Calculated properties

hexagonal ScVB₄ [P6/mmm] by GGA-PBEsol (remark: without LO-TO splitting) -> highest Γ-point phonon frequency 863 cm-1
orthorhombic RbTe [Pbam] by r²SCAN -> bulk elastic modulus 14 GPa